First-principles data

When InGaO2 (space group P4mm) is calculated with DFT-LDA, the density of states within about 0.2 eV of the Fermi energy is 0.236 states/eV per atom.

We ran GGA-PBE on HfSi3C2Ge2 (space group Pm) and found that its density of states within about 0.2 eV of the Fermi energy is 0.106 states/eV per atom.